{"compound": "FeTi3Te6", "space_group": "R-3", "method": "r²SCAN", "plasma frequency [eV]": 1.03, "rms Fermi velocity [×10⁵ m/s]": 1.73, "resistivity times mean free path [×10⁻¹⁶ Ω m²]": 91.7, "lowest plasma frequency [eV]": 0.97, "highest plasma frequency [eV]": 1.06, "resistivity times mean free path along best axis [×10⁻¹⁶ Ω m²]": 84.3}